With DFT-r2SCAN, we obtain for pyrochlore Ca₂Nb₂O₇ a shear modulus of 101 GPa and a Young's modulus of 248 GPa.

Calculations on α-MoSi₂ in I4/mmm with DFT-r2SCAN yield a shear modulus of 196 GPa and a Young's modulus of 454 GPa. As measured, MoSi2 (I4/mmm) has a shear modulus of 166.5 GPa (tetragonal, sample density 6.041 g/cm3, about 97% dense) and a Young's modulus of 421.69 GPa (293 K).

Calculations on Ti₃Ge₂ in P4/mbm with DFT-r2SCAN yield a shear modulus of 92 GPa and a Young's modulus of 225 GPa.

Calculations on zinc-blende CdS with DFT-r2SCAN yield a shear modulus of 17 GPa and a Young's modulus of 47 GPa. As measured, CdS (hexagonal, P63mc) has a shear modulus of 15 GPa (293 K, polycrystal average from single-crystal data) and a Young's modulus of 42 GPa (polycrystal, 293 K).

With DFT-r2SCAN, we obtain for CoIn3 in P42/mnm a shear modulus of 48 GPa and a Young's modulus of 121 GPa.

Calculations on ErYAl₂O₆ in Pmc2₁ with DFT-r2SCAN yield a shear modulus of 127 GPa and a Young's modulus of 318 GPa.

With DFT-r2SCAN, we obtain for Tm₆Fe₂Al in Immm a shear modulus of 34 GPa and a Young's modulus of 85 GPa.

Calculations on double perovskite NaCa₂IO₆ with r2SCAN+rVV10 yield a shear modulus of 54 GPa and a Young's modulus of 135 GPa.

Calculations on NbO in Pm3̄m with DFT-r2SCAN yield a shear modulus of 159 GPa and a Young's modulus of 395 GPa.

With DFT-r2SCAN, we obtain for Tm₁₀In₃Bi₃ in P6̄2m a shear modulus of 44 GPa and a Young's modulus of 108 GPa.

With r2SCAN+rVV10, we obtain for RbSO₂F in P2₁/m a shear modulus of 10 GPa and a Young's modulus of 27 GPa.

Calculations on Ga₂(HPO₃)₃ in P6₃/m with DFT-r2SCAN yield a shear modulus of 23 GPa and a Young's modulus of 56 GPa.

With DFT-r2SCAN, we obtain for L10 PdAg a shear modulus of 44 GPa and a Young's modulus of 118 GPa.

Calculations on ordered Mg₀.₅Hg₀.₅Se in I4̄2d with DFT-r2SCAN yield a shear modulus of 15 GPa and a Young's modulus of 42 GPa.

Calculations on CaZn₂As₂ in P3̄m1 with DFT-r2SCAN yield a shear modulus of 41 GPa and a Young's modulus of 102 GPa.

Calculations on LiGeTe₂ in P1̄ with DFT-r2SCAN yield a shear modulus of 11 GPa and a Young's modulus of 29 GPa.

Calculations on Pd₃Te₂ in Cmcm with r2SCAN+rVV10 yield a shear modulus of 29 GPa and a Young's modulus of 82 GPa.

With DFT-r2SCAN, we obtain for Sr2YSbO6 in P21/c a shear modulus of 78 GPa and a Young's modulus of 198 GPa.

Calculations on HfTaAl6 in P4/mmm with DFT-r2SCAN yield a shear modulus of 107 GPa and a Young's modulus of 251 GPa.

Calculations on CaLa5S8 in I-4 with DFT-r2SCAN yield a shear modulus of 34 GPa and a Young's modulus of 87 GPa.

Calculations on BaNi₂Si₂ in Cmcm with DFT-r2SCAN yield a shear modulus of 40 GPa and a Young's modulus of 102 GPa.

With r2SCAN+rVV10, we obtain for Sc₃SbTe₂ in Immm a shear modulus of 38 GPa and a Young's modulus of 96 GPa.

Calculations on CuNbTe₂ in P6₃mc with DFT-r2SCAN yield a shear modulus of 38 GPa and a Young's modulus of 98 GPa.

Calculations on In₄Bi₃Sb in P4̄3m with r2SCAN+rVV10 yield a shear modulus of 18 GPa and a Young's modulus of 47 GPa.

Calculations on wurtzite CdTe in P6₃mc with r2SCAN+rVV10 yield a shear modulus of 13 GPa and a Young's modulus of 36 GPa. As measured, CdTe (F-43m) has a shear modulus of 14 GPa (polycrystal, 298 K). As measured, CdTe (zincblende, F-43m) has a Young's modulus of 37 GPa.

Calculations on La₄Rh₂Au in I4̄2d with DFT-r2SCAN yield a shear modulus of 12 GPa and a Young's modulus of 33 GPa.

Calculations on LuBi₃O₆ in R3̄ with DFT-r2SCAN yield a shear modulus of 35 GPa and a Young's modulus of 87 GPa.

Calculations on ScNi2In in Fm-3m with DFT-r2SCAN yield a shear modulus of 60 GPa and a Young's modulus of 157 GPa.

Calculations on PrFe₄B₄ in P4₂/n with DFT-r2SCAN yield a shear modulus of 110 GPa and a Young's modulus of 268 GPa.

Calculations on Co₇NiSi₁₆ in Fm3̄m with DFT-r2SCAN yield a shear modulus of 81 GPa and a Young's modulus of 214 GPa.

Calculations on Li₂ScZn₄ in I4/mmm with DFT-r2SCAN yield a shear modulus of 31 GPa and a Young's modulus of 80 GPa.

With DFT-r2SCAN, we obtain for HfCdZn₄ in F4̄3m (spin-restricted) a shear modulus of 22.6 GPa and a Young's modulus of 63.2 GPa.